* Tl2HgS4 (space group I-42d): r2SCAN+rVV10 volume 26.9 Å³ per atom
* NaFePt2O6 (space group C2/m), temperature: 300: Boltzmann equation in PET-OMat, on a structure that the potential relaxed and DFT didn't average lattice thermal conductivity at 300 K from the Boltzmann transport equation with a machine-learned potential 7.88 W/(m K), maximum directional lattice thermal conductivity κ_lat at T = 300 K (BTE with MLIP force constants) 12.08 W/(m K), lattice thermal conductivity along the least conductive direction at 300 K (BTE, machine-learned potential) 0.47 W/(m K), highest-to-lowest directional ratio of lattice thermal conductivity κ_l at 300 K obtained by solving the BTE with a machine learning potential (MLP) 25.49, directionally averaged lattice thermal conductivity κ_L of the isotopically pure crystal at 300 K from the phonon BTE with an ML potential 7.91 W/(m K), MLIP-BTE average phonon linewidth normalized by frequency at 300 K 2.82 %
* Co2Pd3O9 (space group P-1): r2SCAN ρ_calc 6.92 g/cm³, E_compound − E_competing phases 35 meV per atom, cohesion energy 4.11 eV/atom
* ZnAl2SiN4 (space group Pmn21), temperature: 300, grain: 20: r2SCAN κ_L along c at 300 K (r2SCAN-BTE) 70.90 W/(m K)